Computed values

Compound & Space group & Case & Theory & Remark & Result \\
\hline
monoclinic Bi₂O₂Se₃Sr₂ & C2/m & biaxially strained by -1.5% in the (001) plane & MACE-MPA-0 (machine-learned potential) & - & energy relative to the unstrained cell 3.333 meV/atom; mean in-plane stress, positive in tension -1.425 GPa \\
hexagonal RbSc₂Se₄Tl & P6̄m2 & - & GAM & - & static permittivity 26.9 \\
trigonal B₃Ga₅N₇Sb & P3m1 & - & r²SCAN+rVV10 & - & energy of formation -0.44 eV per atom \\
Li3NbS2Se2 & Cc & - & r2SCAN & - & energy of formation -1.26 eV per atom \\
rhombohedral F₃H₆O₃V & R3m & at 3 GPa & v2-sregTM & - & largest spin moment on one atom 1.822 μB \\
orthorhombic CoMoSi & Pnma & - & HSEsol+SOC & - & density of states within about 0.4 eV of the Fermi level 0.511 states/eV per atom \\
Ni2SSe & P42/mcm & - & PBEsol & - & volume 16.7 Å³ per atom \\
orthorhombic Cu₂Mg₃Mn₃ & Immm & - & PET-OMat-S (machine-learned potential) & - & volume 15.5 Å³ per atom \\
monoclinic C₁₈H₁₄N₂S₄ & P2₁/c & (100) biaxial strain, ε_∥ = +1%, ε_⊥ = 0 & HSE06+D3(BJ) & doubtful & hole mass (harmonic mean over directions) 5.176 m_e \\
monoclinic Au₂Pd₆W & C2/m & - & r2SCAN & - & density of states within about 0.2 eV of the Fermi level 0.739 states/eV per atom \\
Cu2CrCl6 & R3 & - & r²SCAN+rVV10 & - & density of states within about 0.2 eV of the Fermi level 0.894 states/eV per atom; spin polarisation near the Fermi level -73.31 %; largest spin moment on one atom 2.940 μB \\
cubic AlIr₂Sc & Fm3̄m & - & mBEEF & - & volume 14.7 Å³ per atom \\